First-principles data

crystal & case & functional & remark & net Ni growth per cycle (300 °C) [atoms/nm²] & net Si growth per cycle (300 °C) [atoms/nm²] \\
\hline
Ni/Si-terminated NiSi(111) surface dosed with Ni(acac)2 and then SiH$_3$Cl during thermal ALD of NiSi & doses: 10 Pa for 2 s then 100 Pa for 10 s, with 5 s purges, acac: acetylacetonate & a mean-field microkinetic model on r²SCAN+rVV10//rev-vdW-DF2 (worse than guessing on published processes) & this model missed its lab check; growth from the precursor alone may be false; the model has no sink for the precursor's carbon, so any that stays limits growth; some by-products' volatility is assumed; saturation is unsure, as dense layers rebuild the surface; no growth of NiSi, with solid C favoured; that may be false, as this functional puts deposition too far uphill; not yet steady & 0.00 & 0.00 \\
thermal ALD of NiSi$_2$ on Si-terminated NiSi$_2$(111) using Ni(CH$_2$CHCH$_2$)$_2$ and then SiH$_3$CH$_3$ & doses: 10 Pa for 2 s then 100 Pa for 10 s, with 5 s purges & a mean-field microkinetic model on RPBE//rev-vdW-DF2 (worse than guessing on published processes) & this model missed its lab check; growth from the precursor alone may be false; the model has no sink for the precursor's carbon, so any that stays limits growth; saturation is unsure, as dense layers rebuild the surface; unlimited, CVD-like growth from an endless supply of gas, off the film's composition, with solid C favoured & 12 & 0.00 \\